{"formula": "Ga2SSe", "sg": "R3m", "case": "two-dimensional crystal, 2 layers", "xc": "r2SCAN+D3(BJ)", "hole mass (harmonic mean over directions) [m_e]": 3.653}
{"formula": "F3Li2MoNaO3", "sg": "R3", "xc": "vdW-DF3-opt1", "hole mass (harmonic mean over directions) [m_e]": 4.028, "shear modulus (Hill average) [GPa]": 32.80, "Young's modulus (Hill average) [GPa]": 82.74, "elastic constant C11 [GPa]": 106.1, "elastic constant C12 [GPa]": 36.57, "elastic constant C13 [GPa]": 31.33}
{"formula": "BaBiCuTe3", "sg": "P2_1/m", "xc": "r2SCAN", "remark": "doubtful", "hole mass (harmonic mean over directions) [m_e]": 0.924}
{"formula": "SeSr4Te3", "sg": "Cmmm", "xc": "LAK", "hole mass (harmonic mean over directions) [m_e]": 0.461}